Within PBEsol, Ti3PdPt2In3 [P-6] is found to have a bulk modulus B of 140 GPa.

Y$_4$PtCu$_3$ [Pmm2] was studied in PBEsol, where its bulk modulus B equals 82 GPa.

Y3C2 [R-3m] was studied in SevenNet-l3i5 (machine-learned potential), where its bulk modulus B equals 63 GPa.

Rb2WF4Cl2 [C2/m] was studied in PBEsol, where its bulk modulus B equals 16 GPa.

CaScSe$_2$ [P4/mmm] was studied in MACE-MPA-0 (machine-learned potential), where its bulk modulus B equals 59 GPa.

Sr$_3$AsSb [Pmmn] was studied in PBEsol, where its bulk modulus B equals 35 GPa.

Within PBEsol, FeBi$_2$ [I4/mcm] is found to have a bulk modulus B of 78 GPa.

RhCo3 [Pm-3m] was studied in PBEsol, where its bulk modulus B equals 226 GPa.

Ti$_6$PdSb [Pm$\bar{3}$] was studied in PET-MAD-S 1.6 (machine-learned potential), where its bulk modulus B equals 115 GPa.

BaSr$_2$Te$_3$ [C2/c] was studied in HSE06, where its bulk modulus B equals 33 GPa.

Within r2SCAN, Ba3SrNb2O9 [P-3m1] is found to have a bulk modulus B of 98 GPa.

Within PBEsol, BaAlSiF [P4/nmm] is found to have a bulk modulus B of 54 GPa.